When BiRuO4 in No. 15 is calculated with DFT-r2SCAN, the mean local plus induced spin moment per Ru atom is 2.48 Bohr magnetons. We ran r2SCAN+rVV10 on GaGeTe3 in No. 36 and found that its principal EFG component Vzz at the Ga site is -2.73 ×10²¹ V/m², its EFG asymmetry (Ga) is 0.14, its absolute value of eQV_zz/h at the gallium nucleus is 11.3 MHz, its highest NQR transition frequency for Ga is 5.67 MHz, its principal EFG component Vzz at the Ge site is -0.84 ×10²¹ V/m² and its EFG asymmetry (Ge) is 0.96.